Simulation summary

At the rev-vdW-DF2//r2SCAN+rVV10 level, tricarbonyl(1,3-cyclohexadiene)ruthenium adsorbed on a full inhibitor layer of butanal (bound by butanal → C4H7O* + ½ H2; 3.8 per nm²) on clean ruthenium (0001) surface (1.57 nm² surface unit cell) (remark: not checked against measurements) shows an adsorption energy of the intact molecule, negative when bound of -0.63 eV.
At the r2SCAN+rVV10//rev-vdW-DF2 level, the reaction Ti(cyclo[CCHCHCHCH])(N(CH3)2)3* → Ti(N(CH3)2)3* + cyclo[CCHCHCHCH]* on Si-terminated C49-TiSi2(021) (axes a < c < b) (remark: the same calculation in rev-vdW-DF2 missed its lab check) shows an Ea from the adsorbed reactant of 0.90 eV.
According to r2SCAN-D4/SMD//B3LYP-D4 with 12 explicit outer waters, the aqueous equilibrium [SiF3(OH)(H2O)2] + HF ⇌ [SiF4(H2O)2] + H2O (remark: not checked against measurements, and ωB97M-V/SMD's mean absolute error on binding constants is 1.8 log units) has a base-10 logarithm of the equilibrium constant at 25 °C of 5.1.
According to HSE, a Zn_Si center in silicon (charge 0, spin 1, about C3v symmetry, nucleus: Zn with 4 Si at 2.34 to 2.45 Å, part of the defect and with the most spin) (remark: the ground state is unsure; sensitive to the k-mesh; the isotropic part lacks core polarization) has a zinc-67 hyperfine interaction along the principal axis of weakest coupling of -13.8 MHz, a middle ⁶⁷Zn A-tensor principal value (ordered by magnitude) of -13.8 MHz and a ⁶⁷Zn A-tensor principal value (largest by magnitude) of -29.4 MHz.